compound	space group	case	method	result
SrCuScSe3	P21/m	-	r²SCAN	hull distance 6 meV atom⁻¹; cohesive energy 4.57 eV per atom; volumetric mass density 5.09 g/cm³
C$_{12}$H$_{16}$NiS$_8$	P1, No. 1	-	r²SCAN+rVV10	m$_h$* (15° from c*) 0.22 mₑ; valence-band hole effective mass at an angle of 14° to a 1.6 mₑ; effective mass of holes at 19° to the b-axis 4.5 mₑ
Ba$_2$BiTcO$_6$	I4/m, No. 87	-	r²SCAN	conduction-band effective mass 2.70 mₑ
Ta6NiGa2	P-62m	-	r²SCAN	CIELAB lightness 78; CIELAB a* (+ red, − green) 0.00; b* coordinate in CIELAB colour space 2; C* (CIELAB color) 2
Th2RuIr3Si4	P-4m2	193Ir Mössbauer spectrum	r²SCAN	average Mössbauer isomer shift (IS) referenced to iridium metal 0.89 mm/s
Ca$_2$Mg$_5$Au$_3$	Cmc2$_1$, No. 36	-	r²SCAN	unscreened plasma frequency 3.95 eV; Fermi-surface rms average of v$_F$ 5.49 ×10⁵ m/s; ρ·λ 18.4 ×10⁻¹⁶ Ω m²; minimum plasma energy ħω_p 3.37 eV; highest plasma frequency ω$_p$ in any direction 4.83 eV; resistivity–mean free path product along the best axis 13.0 ×10⁻¹⁶ Ω m²
YZrAs	P4/nmm, No. 129	-	r²SCAN	mean net atomic charge of Y from Bader analysis 1.47 e; mean net atomic charge of Zr from Bader analysis 0.59 e; mean net atomic charge of As from Bader analysis -2.06 e
AgCoScCl$_6$	P-31c, No. 163	-	r²SCAN+U shifted to the HSE06 gap	refractive index at 589 nm (E ⊥ c) 1.95; real part of the refractive index for E ∥ c at 589 nm 1.93